GaInZnO4 in R3m, B substituting for Ga, ordered supercell, defect charge +2, B displaced from the lattice site after relaxation by PBEsol (partly with r2SCAN force constants) + T-matrix (remark: not checked against measurements; the defect's scattering is probably a little low; a charged defect's resonance can depend on the cell's size; the real, disordered material conducts heat much less well) → lowest-lying phonon scattering resonance frequency, phase-shift derived, sharp or broad 2.4 THz
hydroxylated monoclinic HfO2(-111), with 2.3 terminal OH and 2.3 bridging OH per nm², reaction OH* + EtOH → OEt* + H2O (surface group's replacement), 1.31 nm² cell by r2SCAN+rVV10 (remark: the saddle covers only part of the step) → μ_z(TS) − μ_z(initial surface) per cell with z pointing out of the surface 0.26 e Å
clean InP(110) surface, surface In atom (bonded to H and 3 P; 0.1 Å below the adsorbate-free surface's top heavy atom) beside the adsorbed product of the step H2 → H* + H* (H2 dissociates at a bond to H), coverage 0.68 × 10¹⁴ cm⁻² by HSE06 ΔSCF on r2SCAN+rVV10 geometries (remark: its lab check passed, but had no case like this; the product may have lower forms) → E_B(In 3d5/2) − E_B(substrate In 3d5/2) -0.21 eV
Pbcn Hf0.5Zr0.5O2 (111) slab in vacuum (5 cation layers), Miller indices referred to a 4.9 × 5.7 × 5.2 Å cell, alternating Hf and Zr planes, 4 H2O adsorbed per 48 Å² cell on each surface by LDA on r2SCAN+rVV10 geometries (remark: the same calculation in r2SCAN+rVV10 missed its lab check; the bare film is only metastable) → ΔE per adsorbed H2O with respect to the clean film (negative when adsorption is favored) -1.656 eV